Simulation summary

When an O atom (neighbours Ga at 1.82 Å (which has 4 O), Zn at 1.87 Å (4 O), Zn at 1.93 Å (4 O)) in non-crystalline Ga-Zn oxide of metal composition Ga:Zn = 2:1 (defect-free, quenched sample 7, 1 eV broadening, energy scale calibrated to ZnO's measured peak) is calculated with r2SCAN with a full core hole (remark: not checked against measurements; a learned potential made the glass), the peak cross-section of the O K-edge absorption (1st of 2 peaks) is 1.37 Mb and the peak cross-section of the O K-edge absorption (2nd of 2 peaks) is 0.87 Mb.
When a surface O atom (bonded to Ga, and to Mo of the adsorbate; 0.6 Å below the adsorbate-free surface's top heavy atom) beside the adsorbed product of the step O-MoF5* + H2O → O-MoF4(OH)* + HF (earlier: MoF6 binds at O-H and loses F as HF) on amorphous InGaZnO4 with 6.9 OH groups/nm² (coverage 0.86 per nm²) is calculated with r2SCAN on r2SCAN+rVV10 geometries (remark: one small patch, and a learned potential made the glass; the surface is metastable, as it has a lower form; the product may have lower forms; less sure, as electrons probably drifted into a level that the hole pulls down), the Bader charge of O (with the core hole, counting its charge) is -0.66 e.
We ran LDA on r2SCAN+rVV10 geometries on a shorted metal-ferroelectric-metal structure of Pca2_1 HfO2(001) with N-terminated ZrN(111) as top and bottom electrodes (8 cation planes thick, rock-salt ZrN strained to fit the film, abrupt single-domain model, polarization counted from cubic fluorite) (remark: not checked against measurements; the electrode is strained by up to 6.9%; an electrode reconstructed) and found that its out-of-plane electric field in the film (negative if it opposes the polarization) is 8.1 MV/cm.
When an In atom (bonded to 6 O; 3.91 Å from the defect) at an O vacancy (charge +2; the missing O was bonded to 2 Ga and 1 Zn; nearest metals Ga at 1.8 Å, Zn at 1.9 Å, Ga at 2.7 Å, Ga at 2.7 Å and Ga at 3.4 Å) in amorphous In-Ga-Zn oxide (In:Ga:Zn = 2:1:1) is calculated with r²SCAN (remark: not checked against measurements; a learned potential made the glass; without the cell's charged background, about 0.2 eV higher per unit of positive charge; with the core hole its sign may differ), the initial-state In 1s binding-energy shift (relative to its element's mean in the defect-free film) is -0.14 eV and the initial-state In 1s binding-energy shift (relative to the same atom without the defect) is 0.34 eV.
When aniline adsorbed on GaN(10-10), with one NH2 on each top Ga and one H on each top N (coverage 1.01 per nm², intact) is calculated with HSE06-D3//r2SCAN+rVV10 (remark: not checked against measurements), the adsorption energy (negative if bound) is -0.78 eV.
When the reaction Si-O + HCl → Si-Cl + H-O of one molecule with one Si-O bond in non-crystalline Al2SiO5 (at one 1.57 Å bond picked for a low transition state, with the attacked Si bonded to 4 O, and the leaving O to 1 Si and 1 Al at an angle of 134° to the bond) is calculated with r2SCAN on r2SCAN+rVV10 geometries (remark: the same calculation in r2SCAN+rVV10 missed its lab check on reaction energies; a learned potential made the glass; other bonds change too; the search is unsure in glasses with a metal; the attacked bond doesn't fully break; includes a lasting rearrangement of the glass), the reaction energy (from the free gas and the empty glass, negative if favourable) is 0.51 eV.
When an O atom (bonded to 1 In, 1 Ga and 1 Zn at 1.87 to 2.03 Å) in amorphous InGaZnO_x (In/Ga/Zn molar ratio 3/1/1) (defect-free, quenched sample 8) is calculated with LAK on r2SCAN geometries (remark: such values missed their lab check; a learned potential made the glass), the quadrupole coupling C_Q of ¹⁷O is 4.32 MHz.
When N migration along the Σ5 (210)[001] symmetric tilt grain boundary in fcc Cu is calculated with r²SCAN (remark: this method missed its lab check), the activation energy including any defect formation (along [001]) is 0.46 eV, the activation energy including any defect formation (along [1-20]) is 0.70 eV, the activation energy in the easiest direction minus the bulk's is -0.62 eV and the activation energy in the easiest direction minus the bulk's, plus the segregation energy is -1.39 eV.
We ran r²SCAN on GeTe (germanium telluride) in #160 (polar rhombohedral structure, in tension along [10-1-1], other stresses relaxed) and found that its Young's modulus (at small strain) is 38 GPa.
When an O atom (bonded to 3 In; 3.29 Å from the defect) at an O vacancy (charge 0; the missing O was bonded to 4 In; nearest metals In at 1.7 Å, In at 2.0 Å, In at 2.5 Å, In at 2.9 Å and Zn at 3.7 Å) in amorphous In-Ga-Zn oxide (In:Ga:Zn = 10:1:1) is calculated with HSE06 on r2SCAN geometries (remark: such values missed their lab check; a learned potential made the glass; the sign means little, as η is near 1), the quadrupole coupling C_Q of ¹⁷O is 2.92 MHz.
We ran HISS on C on O's site next to a vacancy of O in monoclinic HfO2 in P21/c (on the O site with 4 Hf neighbours at a mean 2.20 Å and the O site with 3 Hf neighbours at a mean 2.08 Å, net spin 0 μB at charge 0 and 1 μB at charge -1) (remark: this method missed its lab check) and found that its transition level above valence band (0/-1) is 5.19 eV and its transition level below conduction band (0/-1) is 1.39 eV.
When RuCp2 adsorbed on bare WC(0001), ending in W (coverage 1.14 per nm², intact) is calculated with r2SCAN+rVV10 (remark: partly dissociated, with a bond stretched by over 18%), the shortest bond from adsorbate Ru to surface W is 2.54 Å, the shortest bond from adsorbate C to surface W is 2.16 Å, the largest change in Ru-C bond length on adsorption is 2.350 Å, the largest change in C-C bond length on adsorption is 0.146 Å and the largest change in C-H bond length on adsorption is 0.022 Å.